Calculated properties

At the r2SCAN+U level, Y7NbMo8F48 (P-1) shows an elastic shear modulus of 14 GPa and a Young's modulus of 25 GPa. At the DFT-r2SCAN level, Y5Te7 (C2/m) shows an elastic shear modulus of 26 GPa and a Young's modulus of 67 GPa. According to DFT-r2SCAN, Nb4W2Mo3 (P-3m1) has an elastic shear modulus of 96 GPa and a Young's modulus of 255 GPa. At the DFT-r2SCAN level, BaSrHfZrO6 (F-43m) shows an elastic shear modulus of 99 GPa and a Young's modulus of 247 GPa. At the r2SCAN+rVV10 level, BaPtGa3 (Cmcm) shows an elastic shear modulus of 40 GPa and a Young's modulus of 102 GPa. At the r2SCAN+rVV10 level, YCu2Ga3 (C2/m) shows an elastic shear modulus of 55 GPa and a Young's modulus of 142 GPa. According to DFT-r2SCAN, BaIr2O6 (P-31m) has an elastic shear modulus of 33 GPa and a Young's modulus of 90 GPa. At the DFT-r2SCAN level, V7Os (I4/mmm) shows an elastic shear modulus of 57 GPa and a Young's modulus of 157 GPa.